First-principles data

Compound, Space group, System, Theory, Result
USb, Fm-3m, -, PBEsol+SOC, magnetization M 1.08 μB per atom
Ni2PtCoSi5, Imm2, biaxially strained by +4.5% in the (001) plane, GGA-PBEsol, mean density of states in a window of roughly ±0.2 eV centred on E_F 0.427 states/eV per atom; strain energy E_s 27.66 meV per atom; mean in-plane stress (negative in compression) 7.498 GPa